crystal & method & shortest adsorbate-to-substrate Al–Ta bond distance [Å] & shortest aluminum-aluminum bond from adsorbate to surface [Å] & shortest adsorbate-to-substrate N–Al bond distance [Å] & intra-adsorbate Al–N bond length [Å] & intra-adsorbate C–N bond length [Å] & intra-adsorbate Al–Cl bond length [Å] \\
\hline
Al(N(CH3)2)2Cl adsorbed on Al-terminated Al3Ta(110) & rev-vdW-DF2 & 2.81 & 2.84 & 2.02 & 2.02 & 1.48 & 2.20 \\